Formula; Case; Functional; Remark; Mean length of the stretching bonds [Å]
α-cristobalite SiO2(101) with 4.9 single silanols per nm²; "band of the N-C stretch of CH3 bonded to N (mixed with the N-C stretch of CH2 bonded to C and N; the higher in wavenumber of 2 such; one mode per cell) at the reacting site after the step O-H* + Hf(NEtMe)4 → O-Hf(NEtMe)3* + HNEtMe, 1.6 nm² cell"; rev-vdW-DF2; the product may have lower forms; 1.455